- MgZnLa2Sn2 [Immm]: DFT-HSE06 electronic DOS in a window of about ±0.2 eV centered on the Fermi energy 0.376 states/eV per atom, arithmetic mean of the Voigt and Reuss shear moduli 36.91 GPa, E_VRH 90.73 GPa, Poisson's ratio (Voigt–Reuss–Hill average) 0.229, vL (polycrystal) 4.161 km/s, transverse acoustic velocity vT in polycrystalline form 2.466 km/s
- Pb4Sn2Se5Te [P3m1], sheared by +1.2% between the [1-100] and [11-20] axes: DFT-PBEsol (remark: doubtful: the gap is so narrow that the bands may be crossed or inverted) calculated smallest valence-to-conduction band gap at the same k-point 0.067 eV
- Xe [Im-3m]: GW (G₀W₀@HSE06) E_onset (α = 10 μm⁻¹) 10.26 eV, reflectivity at 589 nm 3.228 %, refractive index n (λ = 589 nm) 1.438, extinction coefficient κ (λ = 589 nm) 0.000, refractive index n (λ = 193 nm) 1.528, extinction coefficient κ (λ = 193 nm) 0.000; vs experiment: Xe (solid, Fm-3m): refractive index = 1.49 (40 K)
- TiAgZn6 [P4/mmm]: DFT-r2SCAN electronic DOS in a window of about ±0.2 eV centered on the Fermi energy 0.345 states/eV per atom
- Nb3C2 [P4/mbm]: DFT (LDA) (remark: doubtful: it includes the strain energy of another functional's geometry) ΔEf -0.27 eV atom⁻¹
- C4H9NO4Se [Pc], at 2 GPa: DFT-r2SCAN (remark: doubtful) electron effective mass m* 2.95 m0
- Ta2In [I4/mmm]: MS-B86bl calculated bandgap energy 0.00 eV
- CdZn5S5Se [P3m1]: DFT-HSE06 electron effective mass m* 0.19 m0